DFT results

With r2SCAN+rVV10, we obtain for K₂PaCl₄F₂ [C2/m] a volume per atom of 24.9 Å³/atom.

Calculations on Na₅U₂Cl₁₂ [P1̄] with r2SCAN+U yield a saturation magnetization of 0.12 T and a P(EF) of 100 %.

Calculations on NbTcS₄ [Pm] with r2SCAN+rVV10 yield an average electron effective mass of 3.40 m₀.

Calculations on Cs2Na2PuS4 [C2/m] with r2SCAN+rVV10 yield an E_hull of 35 meV/atom, a cohesive energy of the solid of 3.73 eV per atom, a mass density of 4.45 g/cc and a formation energy per atom including spin-orbit coupling of -1.540 eV per atom.

With r2SCAN+rVV10 shifted to the HSE06 gap, we obtain for C13H10N4O [P-1] a 589 nm refractive index along an indicatrix axis inclined at 37° to b of 1.55, a 589 nm refractive index for polarization 32° off the c-axis of 1.97 and a refractive index for 589 nm light polarised at an angle of 43° to the a-axis of 2.66.

With r2SCAN meta-GGA, we obtain for Sr₂W₂N₅ [C2/m] a C11 of 155 GPa, a C12 of 127 GPa, a C13 of 55.3 GPa, a C22 of 251 GPa, a C23 of 106 GPa and a C33 of 156 GPa.

Calculations on Mg₂Si [P4/nmm] with HSE06 hybrid DFT yield a calculated bandgap energy of 0.00 eV. Experimentally, Mg2Si (antifluorite, Fm-3m) has a band gap of 0.77 eV (0 K).

With r2SCAN meta-GGA, we obtain for hexagonal PdTe an incompressibility of 105 GPa.

Calculations on Li7Fe5O12 [C2] with r2SCAN+U yield a heat of formation of -1.89 eV per atom.

With r2SCAN meta-GGA, we obtain for CaY₂PtO₆ [P2₁/c] an electron effective mass mn* (density of states) of 7.2 m₀, a Nc at 300 K of 4.8e+20 cm⁻³, an energy difference between the first and second conduction bands of 0.00 eV, an effective hole mass of 1.8 m₀, a mh* (DOS) of 1.7 m₀ and a valence band effective density of states Nv at 300 K of 5.6e+19 cm⁻³.

Calculations on PrOs₂B₂ [Fddd] with r2SCAN meta-GGA yield an imaginary part of the interband dielectric function at 3 eV of 13 and an imaginary part of the interband dielectric function at 5 eV of 9.0.

Calculations on LuCo3B2 [P6/mmm] with r2SCAN meta-GGA yield a per-atom electron population of the occupied B(2p) states of 2.6 and a B 2p-band center vs. EF (occupied states) of -4.06 eV.

Calculations on NaSrCrO₄ [P2₁/m] with r2SCAN+U yield a per-atom electron population of the occupied Cr(3d) states of 4.0, a Cr 3d-band center vs. VBM (occupied states) of -4.97 eV, a per-atom electron population of the occupied O(2p) states of 5.0 and an O 2p-band center vs. VBM (occupied states) of -3.90 eV.

With r2SCAN+rVV10, we obtain for C₁₈H₁₄Cl₂N₂O₂ [P1̄] an average electron effective mass of 9.20 m₀.

Calculations on Co(ClO₄)₂ [R3̄] with r2SCAN+rVV10 yield a saturation magnetization of 0.25 T.

Calculations on AuAlTe₂ [P4₂/m] with HSE06 hybrid DFT yield a calculated lowest direct bandgap of 2.89 eV, a calculated band gap in the presence of spin-orbit coupling of 2.37 eV and a calculated smallest same-k valence-to-conduction gap with SOC of 2.72 eV.

With r2SCAN meta-GGA, we obtain for Ho(SeO₃)Cl [Pnma] a K/μ of 1.95, a longitudinal sound velocity of 3.92 km s⁻¹, a vt of 2.16 km s⁻¹, an average speed of sound of 2.41 km s⁻¹, a Debye temperature θD of 272 K and a minimal lattice thermal conductivity (k_min) of 0.66 W/m·K.

Calculations on YAgAu2 [Fm-3m] with r2SCAN meta-GGA yield a C_abs/V of a small sphere in water (400–700 nm) of 40 μm²/μm³ and a C_abs/V of a small sphere in water (700–1350 nm) of 2.4 μm²/μm³.

Calculations on Mg4Pt2InAl [P-6m2] with r2SCAN meta-GGA yield a volume per atom of 18.7 Å³/atom.

With r2SCAN+rVV10, we obtain for alpha-SnSe [Pnma] an average Bader volume per Sn atom of 24.2 Å3 and an average Bader volume per Se atom of 30.1 Å3.

Calculations on Mn₂FeGe [F4̄3m] with r2SCAN + spin-orbit coupling yield a MAE density of 1.01 MJ/m³ and a MAE of 0.11 meV per magnetic atom.

With r2SCAN+rVV10, we obtain for RbK3Cu2P2 [Pm] a dNN(Cu–P) of 2.22 Å, a dNN(K–P) of 3.31 Å, a smallest potassium–potassium separation d_min of 3.33 Å and a dNN(Rb–K) of 3.34 Å.

Calculations on Rb3Nb6SBr17 [C2/c] with r2SCAN+rVV10 yield an E_hull of 0.0 meV/atom, a cohesive energy of the solid of 3.99 eV per atom and a mass density of 4.87 g/cc.

With r2SCAN+rVV10, we obtain for NaLiScCl5 [C2/c] an electron effective mass along a direction 4° from [001] of 1.2 m₀ and a me* at 4° from the (100) plane normal of 6.9 m₀.

Calculations on ScNi₅ [Cmmm] with r2SCAN meta-GGA yield a C_abs/V of a small sphere in water (400–700 nm) of 14 μm²/μm³ and a C_abs/V of a small sphere in water (700–1350 nm) of 4.1 μm²/μm³.

Calculations on ZrCo2SiB [I4mm] with r2SCAN meta-GGA yield a free-carrier plasma energy without interband screening of 4.43 eV, a minimum Drude plasma frequency over polarization directions of 3.70 eV, a lowest volume plasmon energy Ep of 18.56 eV, a Q_LSP (−ε′/ε″) at 633 nm of 0.11, an αs (opaque sample) of 44 % and a light transmittance τv of a 10 nm layer of 30 %.

With r2SCAN meta-GGA, we obtain for Cs₂CeO₃ [Cmc2₁] a C11 of 61.0 GPa, a C12 of 28.6 GPa, a C13 of 13.2 GPa, a C22 of 50.8 GPa, a C23 of 27.5 GPa and a C33 of 85.9 GPa.

Calculations on La₂Ni₄ZnSn₃ [P4̄m2] with r2SCAN meta-GGA yield an imaginary part of the interband dielectric function at 3 eV of 9.2 and an imaginary part of the interband dielectric function at 5 eV of 7.6.

With r2SCAN meta-GGA, we obtain for SrAcB12 [Fm-3m] an imaginary part of the interband dielectric function at 3 eV of 4.4 and an imaginary part of the interband dielectric function at 5 eV of 7.6.

With r2SCAN meta-GGA, we obtain for Nb₆FeP₂ [P6̄2m] a largest magnetic moment from the spin density integrated over an atomic sphere of 1.04 Bohr magnetons.

With r2SCAN meta-GGA, we obtain for SrLa2Zn2Ga2 [R-3m] a real part ε1 of the complex permittivity for 633 nm light of 3.9 and an Im(ε) at 633 nm of 39.

Calculations on Tl₂Cd₃F₈ [C2/m] with r2SCAN meta-GGA yield a hole eff. mass (24° from [101̄]) of 2.9 m₀, a hole eff. mass (18° from [101]) of 3.2 m₀ and a mh* (∥ b) of 6.6 m₀.